Simulation summary

Fe5Ti3O12 [P1]
functional: r²SCAN+U
remark: the magnetic order is undecided
largest local moment: 3.88 Bohr magnetons
saturation magnetization: 0.22 T
FM stabilisation energy against the most favourable competing order: -42 meV per magnetic atom

tetragonal CsMgBi [#129]
functional: HSE06
theoretical VBM–CBM gap: 1.03 eV

LiMg2Rh2Sb [Amm2]
functional: r2SCAN
calculated density: 6.51 g/cm^3
ΔE vs. competing phases: 194 meV/atom
cohesive energy: 3.53 eV atom⁻¹
DOS at EF: 0.41 per eV per atom

tetragonal Rb2WCl6 [#139]
functional: r²SCAN+rVV10
net magnetic moment μ: 0.00 Bohr magnetons per atom

Li2EuBe2Ge2 [R-3m]
functional: r²SCAN+rVV10
net magnetic moment μ: 0.00 Bohr magnetons per atom

hexagonal Tl4MoO5 [#173]
functional: r2SCAN
ΔHf: -1.30 eV atom⁻¹

Zr2PtC [P63/mmc]
functional: r2SCAN
ΔHf: -0.91 eV atom⁻¹

orthorhombic CeNiCu [#62]
functional: r2SCAN
largest local moment: 0.46 Bohr magnetons
saturation magnetization: 0.13 T
abs((N_↑ − N_↓)/(N_↑ + N_↓)) at EF: 28 %
FM stabilisation energy against the most favourable competing order: 6 meV per magnetic atom

orthorhombic Li3NbO4 [#31]
functional: DD-r²SCANH with spin-orbit coupling
theoretical VBM–CBM gap: 8.76 eV

orthorhombic Ta3B8 [#65]
functional: r2SCAN
bulk modulus B0: 278 GPa

orthorhombic Pt7ZnSi [#38]
functional: r2SCAN
ΔHf: -0.42 eV atom⁻¹

tetragonal TlAc2CuSe4 [#122]
functional: r²SCAN+rVV10
average volume per atom: 28.1 A^3/atom